DFT results

Al(C2H5)(hfac) adsorbed on Al/Cu-terminated η2-CuAl(001) (axes b < c < a), hfac: hexafluoroacetylacetonate; rev-vdW-DF2; maximum Al–O bond distance in the adsorbate 1.90 angstrom; maximum O–C bond distance in the adsorbate 1.46 angstrom; maximum C–F bond distance in the adsorbate 1.38 angstrom